First-principles data

triclinic MgGa₂TeSe₃ in P1
functional: MS1
CBM effective mass: 0.21 mₑ

CaSn2Te3 in P-3m1
functional: TM
CBM effective mass: 0.18 mₑ

tetragonal Al₅P₄As in I4̄m2
functional: WC
remark: doubtful
CBM effective mass: 0.33 mₑ

triclinic MgCdGe₂P₃As in P1
functional: WC
CBM effective mass: 0.10 mₑ